Formula  Symmetry  Case  Method  Remark  Result
PdAuIn2  No. 164  -  BLYP  -  DOS near E_F (about ±0.2 eV) 0.438 states/eV per atom; Fermi velocity averaged over the Fermi surface 8.733 10⁵ m/s
tellurium (Te)  No. 221  (110) face, d_slab = 8.9 Å  WC  -  DOS near E_F (about ±0.2 eV) 0.759 states/eV per atom
LiNi2Si  -  (110) film, about 10 Å thick, with Mg for the outermost Li  HSE06  doubtful  DOS near E_F (about ±0.2 eV) 0.394 states/eV per atom
Ca4Au2Ge  No. 166  (10-11) face, d_slab = 4.3 Å  PBEsol  -  DOS near E_F (about ±0.2 eV) 1.044 states/eV per atom
CrAu8Ag2  P-1  (010) surface, 9.8 Å film  r2SCAN  not the ground state; doubtful  DOS near E_F (about ±0.2 eV) 0.295 states/eV per atom
CoAl3  No. 194  (0001) face, d_slab = 11.2 Å  BEEF-vdW  -  DOS near E_F (about ±0.2 eV) 0.614 states/eV per atom
Hf2MoPtSi2  No. 31  (110) face, d_slab = 9.7 Å  BEEF-vdW  -  DOS near E_F (about ±0.2 eV) 0.760 states/eV per atom
Mg3Y2Sc  No. 123  (110) face, d_slab = 10.4 Å  LDA  -  DOS near E_F (about ±0.2 eV) 1.463 states/eV per atom
BaPdAlSi2  I-4m2  (100) surface, 6.4 Å film  HSE06  -  DOS near E_F (about ±0.2 eV) 0.331 states/eV per atom
Hf2InC  R3m  -  r2SCAN+SOC  -  DOS near E_F (about ±0.2 eV) 0.230 states/eV per atom; Fermi velocity averaged over the Fermi surface 6.578 10⁵ m/s
VWTaC3  No. 156  (11-20) face, d_slab = 9.2 Å  r2SCAN+SOC  -  DOS near E_F (about ±0.2 eV) 0.384 states/eV per atom
ordered PtSe1.5Te0.5  No. 6  nanosheet, N = 3 layers  r2SCAN+D3(BJ)  -  DOS near E_F (about ±0.2 eV) 0.177 states/eV per atom
dimolybdenum trioxide (Mo2O3)  No. 167  (11-20) face, d_slab = 9.3 Å  PBEsol  -  DOS near E_F (about ±0.2 eV) 0.274 states/eV per atom
Au3InGaSb  P21/m  (001) surface, 8.1 Å film  r2SCAN+D3(BJ)  -  DOS near E_F (about ±0.2 eV) 0.325 states/eV per atom
MgTiZn2  No. 225  (110) face, d_slab = 8.9 Å  HSE12  doubtful  DOS near E_F (about ±0.2 eV) 0.332 states/eV per atom
WIr2Al  -  slab cut parallel to the (110) plane, ~10 Å thick, outermost Al replaced by Ni  HSE06  -  DOS near E_F (about ±0.2 eV) 0.496 states/eV per atom